zircon-type HfSiO$_4$, Ti–vacancy complex (Ti$_{\mathrm{Hf}}$–Va$_{\mathrm{Si}}$), charge -3, spin 1/2, about Cs symmetry, nucleus: O with 2 Hf at 1.92 to 1.97 Å, 2.6 Å from the atom with the most spin; HSE; ¹⁷O hyperfine coupling (A$_{xx}$ + A$_{yy}$ + A$_{zz}$)/3: -8.27 MHz; ¹⁷O anisotropic hfi parameter (A∥ − a)/2: -3.34 MHz; oxygen-17 quadrupole coupling constant (QCC): 2.04 MHz; nuclear quadrupole coupling asymmetry η: 0.10; spin density integrated over the atom's Voronoi cell: 0.016 electrons; atomic s spin population ρ$_s$ (PAW sphere): 0.001 electrons
interstitial H near the interface of SiO2 on relaxed Si0.75Ge0.25(001), 5.8 Å into the amorphous SiO2 from interface 2, bonded to 1 O at charge +1, bonded to 1 Si at charge -1; TASK (remark: one site in one model; a metastable level in HSE06; its depth differs with its charge; the same calculation in HSE06 missed its lab check); Fermi level position above the Si$_{0.75}$Ge$_{0.25}$ VBM where the stable charge state changes between +1 and 0: 0.70 eV